Simulation summary

[RPBE] hexagonal ReB2 (remark: not checked against measurements): squared Drude plasma energy (along a) = 19.5 eV², squared Drude plasma energy (along c) = 67.4 eV²